Experiment gives La2Sb (I4/mmm) a density of 6.87 g/cm³ (298 K, X-ray density). r2SCAN gives La2Sb (space group P4/nmm) an a of 4.684 Å, a unit-cell edge length c of 9.158 Å, a theoretical density of 6.604 g/cm3, a mean nearest-neighbour distance of 3.321 Å and a shortest interatomic distance d_min of 3.312 Å.
r²SCAN+rVV10 gives neutral uranium on the nickel site (U_{Ni}) (6-fold site) in AuBe5-type UNi5 (Ni-rich environment, 24 atoms per supercell) a defect formation energy of 3.03 eV.
r2SCAN predicts that Mg4LaIr2 (space group P42/mnm) has a formation energy of -0.46 eV/atom.
rev-vdW-DF2 predicts that a bromine dopant on a selenium site (Br_{Se}) (site 2 of 3) in WMo3Se3Te5 (space group P3m1) (1 out of 9) has an a of 3.450 Å, a unit-cell edge length c of 27.38 Å, an average nearest-neighbor distance at the 3-coordinate dopant site of 2.674 Å and a ΔV/V (per-atom volumes) of 0.197 %.
r2SCAN predicts that Cd substituting for Ti in D019 Ti3In (space group P63/mmc) (1 in 18) has a density of electronic states g(E) within roughly 0.4 eV on either side of the Fermi level of 1.124 states/eV per atom.
MACE-MPA-0 (machine-learned potential) predicts that Al5Ga3Ge4O20 (space group P1) has an average volume per atom of 12.1 Å^3/atom.
HSE06 gives the (110) surface of Co3CuAl4 (space group P4/mmm) (4.0 Å film) a density of electronic states g(E) within roughly 0.2 eV on either side of the Fermi level of 0.435 states/eV per atom.
r2SCAN gives a (010)-oriented Sc5TiAs6 surface (space group C2/m) (17.0 Å thin film) a surface energy per unit area of 1.41 J/m^2.
r2SCAN gives a copper dopant on an aluminum site (Cu_{Al}) (site 2 of 2) in Al4Zr2C5 (space group C2/m) (1 out of 12) a ΔE_sub of 3.13 eV.
vdW-DF-C09 predicts that ZrTi3S4Se4 (space group Cm) (remark: doubtful: it includes the strain energy of another functional's geometry) has a formation energy referenced to the P63mc phases of ZrSSe and TiSSe of 16.55 meV per atom.
PBEsol gives AlSnO3 (space group P-31m) an incompressibility of 109 GPa.
PBEsol gives CaRhCoP2 (space group I-4m2) an incompressibility of 130 GPa.